First-principles data

Q: What does HSEsol give for AgCa6Ga5(010) surface (space group Cmmm, no. 65) (thickness t = 23.0 Å)?
A: The calculated band gap is 0.00 eV.

Q: What does hybrid DFT (HSE06) give for Co3Ni2Si10 (space group I4/mmm, no. 139)?
A: The density of states within about 0.4 eV of the Fermi level is 0.161 states/eV per atom.

Task: estimate the optPBE-vdW result for a neutral Zr self-interstitial in N2OZr2 (space group I4/mmm, no. 139) (25 atoms per supercell) (remark: doubtful: the moment doesn't fit the electron count, so bands are partly filled on this k-mesh).
Answer: net spin moment of the cell 1.778 μB and largest spin moment on one atom 0.675 μB

Q: What does DFT (r2SCAN) give for the (10-11) surface of Pd3Zn2Al2 (space group R-3m) (10.8 Å film)?
A: The density of states within about 0.2 eV of the Fermi level is 0.326 states/eV per atom.